crystal & system & theory & near-Fermi-level density of states (DOS, window half-width ≈ 0.2 eV) [states/eV per atom] \\
\hline
BaGeAs & (11$\bar{2}$0) slab, about 9 Å thick, with aluminum in place of the outermost arsenic & PBEsol & 0.491 \\